DFT results

| Crystal | Space group | Theory | Density of electronic states at ε<sub>F</sub> [per eV per atom] |
|---|---|---|---|
| Y<sub>3</sub>ZrPt<sub>12</sub> | P4/mmm | r2SCAN meta-GGA | 0.59 |
| HgIn<sub>4</sub>As<sub>4</sub>Se | R3m | r2SCAN+rVV10 | 0.001 |
| Mg<sub>8</sub>RhPd<sub>2</sub> | Immm | r2SCAN meta-GGA | 0.38 |
| LiTh<sub>2</sub>Si<sub>2</sub> | P4/mbm | r2SCAN meta-GGA | 0.21 |
| MgNiPdAl | F-43m | r2SCAN meta-GGA | 0.45 |
| Zr<sub>4</sub>IrAu | P4/mmm | r2SCAN meta-GGA | 0.59 |
| ScMg<sub>2</sub>Ga | P4/mmm | r2SCAN meta-GGA | 0.46 |
| Ag<sub>5</sub>Ga<sub>2</sub>Al<sub>2</sub> | C2/m | r2SCAN meta-GGA | 0.28 |
| MgGa<sub>2</sub>P<sub>2</sub> | P6<sub>3</sub>/mmc | r2SCAN meta-GGA | 0.052 |
| La3IrAg | P-1 | r2SCAN meta-GGA | 0.88 |
| Ba<sub>2</sub>MgSn<sub>6</sub> | P-3m1 | r2SCAN meta-GGA | 0.40 |
| CaRu<sub>2</sub>Zn<sub>2</sub>C | P4/mmm | r2SCAN meta-GGA | 0.46 |
| La<sub>2</sub>Th | I4/mmm | r2SCAN meta-GGA | 0.98 |
| MgGa<sub>6</sub>Al<sub>3</sub> | P2<sub>1</sub>/m | r2SCAN meta-GGA | 0.38 |
| Na<sub>3</sub>MnAs<sub>2</sub> | Ibam | r2SCAN meta-GGA | 0.22 |
| TaNiB | Pnma | r2SCAN meta-GGA | 0.077 |
| Y<sub>2</sub>Mg<sub>3</sub>Pd<sub>2</sub> | C2/m | r2SCAN meta-GGA | 0.48 |
| CaY<sub>2</sub>CBi | P4/mmm | r2SCAN meta-GGA | 0.42 |
| ScRu<sub>4</sub>B<sub>4</sub> | I4<sub>1</sub>/acd | r2SCAN meta-GGA | 0.80 |
| LiYb2Fe2N3 | C2/c | r2SCAN meta-GGA | 0.20 |
| ScNi<sub>15</sub>Zn<sub>4</sub> | P4/mmm | r2SCAN meta-GGA | 0.65 |
| LaNi<sub>2</sub>Sb<sub>2</sub> | P4/nmm | r2SCAN meta-GGA | 0.43 |
| Yb2Cu(BO3)2 | C2/m | r2SCAN meta-GGA | 1.06 |
| Mn<sub>2</sub>Al<sub>3</sub>Si<sub>2</sub> | Cm | r2SCAN meta-GGA | 0.28 |
| CoCuP | P4/nmm | r2SCAN meta-GGA | 0.63 |
| TaWMoCr | F-43m | r2SCAN meta-GGA | 0.54 |
| Hf2Nb4C3P3 | C2/c | r2SCAN meta-GGA | 0.25 |
| Hf<sub>2</sub>Cr<sub>3</sub>Si | R-3m | r2SCAN meta-GGA | 0.83 |
| Ca<sub>4</sub>Mg | I4/m | r2SCAN meta-GGA | 1.02 |
| Y<sub>6</sub>Pd<sub>2</sub>Zn | Immm | r2SCAN meta-GGA | 0.98 |
| Y<sub>2</sub>GaP | Cmcm | r2SCAN meta-GGA | 0.41 |
| Ag<sub>3</sub>SnTe<sub>4</sub> | Pmn2<sub>1</sub> | r2SCAN+rVV10 | 0.47 |